Simulation summary

According to DFT (r2SCAN), a neutral vacancy on the sulfur sublattice (VS) (site 6 of 8) in MoW₂SnS₈ (space group No. 156) (36-atom cell, from the pure elements) (remark: doubtful: it includes the strain energy of another functional's geometry) has a formation energy of 3.23 eV.